First-principles data

Task: estimate the r²SCAN molecular dynamics result for one impact of a neutral 25 eV He atom on clean W(100) surface (incident along the normal, on a line that passes 0.90 Å from W at the top and 1.31 Å from W 1.5 Å below the top, slab at 0 K, depths below the host's highest atom, negative above it) (remark: one trajectory, not a mean).
Answer: slab KE at t = 12.7 fs 0.60 eV, slab KE at t = 15.1 fs 0.75 eV, slab KE at t = 40.7 fs 3.82 eV, slab KE at t = 47.9 fs 5.16 eV, slab KE at t = 96.4 fs 4.81 eV and slab KE at t = 191.6 fs 7.36 eV

Task: estimate the r²SCAN molecular dynamics result for one impact of a neutral 15 eV Ar atom on initially bare Si(100), with buckled dimers (p(2×2)), after adding 10.2 Cl per nm² (incident along the normal, aimed at a point 0.1 Å from the highest atom, which is Cl, on a line that passes 0.10 Å from Cl 1.0 Å above the top and 1.68 Å from Si at the top, slab at 0 K, depths below the host's highest atom, negative above it) (remark: one trajectory, not a mean).
Answer: slab KE at t = 1.3 fs 0.00 eV, slab KE at t = 8.9 fs 0.00 eV, slab KE at t = 16.7 fs 0.03 eV, slab KE at t = 25.3 fs 1.40 eV, slab KE at t = 27.5 fs 2.70 eV and slab KE at t = 66.9 fs 8.03 eV

Task: estimate the r²SCAN molecular dynamics result for one impact of a neutral 15 eV Ar atom on amorphous SiO2 with 4.1 Si-CH3 per nm² (incident along the normal, aimed at a point 0.1 Å from the middle of the widest gap between the top atoms, on a line that passes 1.83 Å from O 1.7 Å below the top and 1.53 Å from O 2.5 Å below the top, slab at 0 K, depths below the host's highest atom, negative above it) (remark: the total energy wasn't well conserved; one trajectory, not a mean; a learned potential made the glass).
Answer: slab KE at t = 52.3 fs 2.43 eV, slab KE at t = 56.8 fs 3.12 eV, slab KE at t = 107.8 fs 4.43 eV, slab KE at t = 175.3 fs 5.74 eV, slab KE at t = 296.8 fs 4.46 eV and slab KE at t = 392.8 fs 3.58 eV

Task: estimate the r²SCAN molecular dynamics result for one impact of a neutral 15 eV Ar atom on 1L-WSe$_2$ (incident along the normal, aimed at a point 0.1 Å from the highest W atom, on a line that passes 1.84 Å from Se at the top and 1.87 Å from Se at the top, slab at 0 K, depths below the host's highest atom, negative above it) (remark: one trajectory, not a mean).
Answer: slab KE at t = 65 fs 3.45 eV, slab KE at t = 79.5 fs 3.06 eV, slab KE at t = 92.7 fs 3.82 eV, slab KE at t = 105.7 fs 4.07 eV, slab KE at t = 147.4 fs 5.38 eV and slab KE at t = 229.8 fs 4.48 eV

Q: What does r²SCAN molecular dynamics give for one impact of a neutral 15 eV Ar atom on bare TiN(100) slab (incident along the normal, aimed at a point 0.1 Å from the middle of the widest gap between the top atoms, on a line that passes 1.40 Å from N at the top and 1.58 Å from N at the top, slab at 0 K, depths below the host's highest atom, negative above it) (remark: one trajectory, not a mean)?
A: The slab KE at t = 66.1 fs is 3.84 eV, the slab KE at t = 85.8 fs is 3.25 eV, the slab KE at t = 102.6 fs is 6.05 eV, the slab KE at t = 116.6 fs is 5.20 eV, the slab KE at t = 130.7 fs is 6.01 eV and the slab KE at t = 144.7 fs is 5.52 eV.

Q: What does r²SCAN molecular dynamics give for one impact of a neutral 25 eV He atom on reconstructed clean β-Si$_3$N$_4$(0001) (incident along the normal, on a line that passes 1.78 Å from N 0.8 Å below the top and 0.46 Å from Si 1.9 Å below the top, slab at 0 K, depths below the host's highest atom, negative above it) (remark: the pseudopotentials make the closest collision's repulsion too low; one trajectory, not a mean)?
A: The slab KE at t = 83.7 fs is 3.40 eV.